Simulation summary

atomic F adlayer on the Ni/Si-terminated NiSi(010) surface (b < a < c), periodic surface cell of 1.16 square nanometres by RPBE//rev-vdW-DF2 (remark: not checked against measurements; at best metastable in rev-vdW-DF2; lies above a mixture of thinner and denser layers in rev-vdW-DF2) → mean reaction energy per adsorbate for forming the adlayer from F2(g), at 7.8 nm⁻² -3.78 eV, mean reaction energy per adsorbate for forming the adlayer from F2(g), at 8.7 nm⁻² -3.65 eV
adlayer of Cp on Mo(110), periodic surface cell of 1.12 square nanometres by r2SCAN+rVV10//rev-vdW-DF2 (remark: not checked against measurements; at best metastable in rev-vdW-DF2; a forced packing, past saturation) → adlayer formation energy per adsorbate at 4.5/nm², with gaseous CH4 and H2 as reference states 5.20 eV
adlayer of dmpd on Ru(0001), 1.02 nm² cell, dmpd: 2,4-dimethylpentadienyl by RPBE//rev-vdW-DF2 (remark: not checked against measurements) → adlayer formation energy per adsorbate at 1.0/nm², with gaseous CH4 and H2 as reference states 6.97 eV, adlayer formation energy per adsorbate at 2.0/nm², with gaseous CH4 and H2 as reference states 7.53 eV, adlayer formation energy per adsorbate at 2.9/nm², with gaseous CH4 and H2 as reference states 8.58 eV, adlayer formation energy per adsorbate at 3.9/nm², with gaseous CH4 and H2 as reference states 8.67 eV
adsorbed layer of NH2 on Si-terminated Mo3Si(110), periodic surface cell of 1.35 square nanometres by r2SCAN+rVV10//rev-vdW-DF2 (remark: not checked against measurements; the surface itself rearranges) → adlayer formation energy per adsorbate at 11.8/nm², with gaseous NH3 and H2 as reference states -0.40 eV, adlayer formation energy per adsorbate at 14.8/nm², with gaseous NH3 and H2 as reference states -0.14 eV
an adlayer of iPr-amd on Ni-terminated δ-Ni2Si(100) (axes b < a < c), 1.57 nm² cell, iPr-amd: N,N'-diisopropylacetamidinate by optB88-vdW//rev-vdW-DF2 (remark: not checked against measurements; a forced packing, past saturation) → coverage-dependent average formation energy per adsorbate, θ = 2.5 nm⁻², relative to CH4, NH3 and H2 in the gas phase 6.10 eV
an adlayer of atomic O on Al-terminated Al3Ti(110), 1.4 nm² cell by r2SCAN+rVV10//rev-vdW-DF2 (remark: not checked against measurements; the surface itself rearranges; lies above a mixture of thinner and denser layers in rev-vdW-DF2; may be too high, as it was run without spin; may be far too high, as forms that rebuild the surface were set aside) → mean reaction energy per adsorbate for forming the adlayer from O2(g), at 12.9 nm⁻² -4.52 eV, mean reaction energy per adsorbate for forming the adlayer from O2(g), at 15.0 nm⁻² -4.53 eV, mean reaction energy per adsorbate for forming the adlayer from O2(g), at 17.1 nm⁻² -4.57 eV
(110) facet of NiAl, Al/Ni-terminated, with adsorbed Al atoms, periodic surface cell of 0.94 square nanometres by rev-vdW-DF2 (remark: not checked against measurements) → ΔE_f per adsorbate at 1.1 nm^-2 vs. Al(s), mean 0.18 eV, ΔE_f per adsorbate at 12.8 nm^-2 vs. Al(s), mean -0.30 eV
adlayer of TiCp on Si-terminated C54-TiSi2(111), periodic surface cell of 1.82 square nanometres by r2SCAN+rVV10//rev-vdW-DF2 (remark: not checked against measurements; a forced packing, past saturation; may be too high, as it was run without spin) → adlayer formation energy per adsorbate at 4.4/nm², with bulk Ti, gaseous CH4 and gaseous H2 as reference states 4.66 eV